First-principles data

Formula  Case  Functional  WBI_min(Sr–OH2)  max. WBI(Sr–OH2)
[Sr(H2O)9]²⁺ complex in water  tricapped trigonal prismatic, singlet  ωB97M-V/SMD//B3LYP-D4 with no outer waters  0.04  0.05